[HISS] zinc-blende Si₀.₅Ge₀.₅, P incorporated on the Si sublattice next to a Si monovacancy, ordered alloy, total magnetic moment 1 μB for q = 0 and 2 μB for q = -1 (remark: the spin is unsure; the same atoms are lower as another defect; such barriers missed their lab check, and real ones can be far lower): non-radiative hole-capture barrier by Marcus theory, starting from charge state -1 = 0.41 eV
[HSE06 hybrid DFT] rutile (TiO₂), Ni incorporated on the Ti sublattice, net magnetization 1 μB (q = +1), 0 μB (q = 0) (remark: one charge is never the lowest (negative U); the spin is unsure; the same atoms are lower as another defect; depends on the cell's size; from an extrapolated curve; such barriers missed their lab check, and real ones can be far lower): Marcus barrier height for electron trapping at the defect with charge +1 = 0.86 eV
[HSE06 hybrid DFT] monoclinic HfO₂ (space group P2₁/c), hafnium–oxygen divacancy, O site with Hf coordination number 3 and average bond distance 2.08 Å, supercell moment 0 μB for charge 0, 1 μB for charge -1, metastable atomic arrangement for charge 0 (remark: one charge is never the lowest (negative U); the carrier changes its orbital on the way; one vibration describes it poorly; the host also self-traps holes; from an extrapolated curve; such barriers missed their lab check, and real ones can be far lower): non-radiative hole-capture barrier by Marcus theory, starting from charge state -1 = 0.18 eV
[HISS] diamond cubic Si (space group Fd-3m), Au on Si's site next to interstitial Na, net spin 1 μB at charge +1 and 0 μB at charge 0 (remark: the spin is unsure; such barriers missed their lab check, and real ones can be far lower): Marcus barrier height for electron trapping at the defect with charge +1 = 1.32 eV, non-radiative hole-capture barrier by Marcus theory, starting from charge state 0 = 0.13 eV